Calculations on amorphous InGaZnO₄ (quenching rate = 270 K/ps) with one O atom replaced by Cl (at an O site originally bonded to Ga at 1.90 Å, Ga at 2.04 Å, In at 2.12 Å, In at 2.30 Å, Fermi level at the conduction band minimum, against ½Cl2 and ½O2) with HSE06 (relaxed in HSE06) (remark: a learned potential made the glass; not checked against measurements; one site in one model; includes a lasting rearrangement of the glass) yield a defect formation energy, q = +1 of 2.29 eV.
With r²SCAN+rVV10, we obtain for (dimethylamino)trimethylsilane adsorbed on SiO₂(101) (α-cristobalite, NH₂ coverage 4.9 nm⁻²) (1.63 nm² cell) (remark: not checked against measurements; the slab has a lower form; the surface is metastable, as it has a lower form) an adsorption energy of the intact molecule, negative when bound of -0.66 eV.